crystal, symmetry, case, theory, remark, result
(10-10) rhombohedral barium bismuth oxide surface, -, slab thickness = 3.6 Å, DFT (PBEsol), -, surface energy 0.68 J/m²
ScCu4ZnAl2, P4/mmm, "Si_Al (8-fold site), substitution level 1/8", vdW-DF-cx, -, density of states within about 0.4 eV of the Fermi level 0.389 states/eV per atom
Cs2Y2S3Te, P3m1, "neutral V_S (site 1 of 3), supercell of 32 atoms", HSE12, -, theoretical widest gap near the Fermi level 1.082 eV; theoretical gap between filled and empty levels 0.591 eV; net spin moment of the cell 0.000 μB; largest spin moment on one atom 0.000 μB
Ga4AlP4Sb, Cm, -, r2SCAN+rVV10+SOC, -, theoretical band gap 1.03 eV
orthorhombic dibarium silicate, Pnma, -, AK13, -, theoretical widest gap near the Fermi level 6.056 eV; theoretical gap between filled and empty levels 6.056 eV
(1 1 0) Heusler NbCo2Al surface, -, slab thickness = 4.2 Å, hybrid DFT (HSE06), -, density of states within about 0.2 eV of the Fermi level 0.209 states/eV per atom; spin polarisation near the Fermi level 6.67 %; largest spin moment on one atom 1.539 μB
(0 0 1) Gd2ZrO5 surface, Cmcm, slab thickness = 5.4 Å, hybrid DFT (HSE06), -, magnetic moment 1.75 μB per atom
(0 0 1) Ta2WGe3Si3 surface, C2, slab thickness = 19.8 Å, DFT (PBEsol), -, surface energy 2.09 J/m²
Fe2CoB2, P4/mbm, -, DFT (PBEsol), without LO-TO splitting, highest zone-center phonon 712 cm⁻¹
SrRhGe3, I4mm, "neutral Ge_Rh, vs. pure elements, 25 atoms/cell", DFT (r2SCAN), -, formation energy 1.91 eV
Mg3RhAg2, P-3m1, "neutral Mg-on-Rh antisite, 48-atom cell, from the pure elements", hybrid DFT (HSE06), doubtful: it includes the strain energy of another functional's geometry, formation energy 1.66 eV
InGa5Se2S4, Cm, "two-dimensional (2D) nanosheet, number of layers: 2", DFT (LDA), doubtful, electron affinity 4.72 eV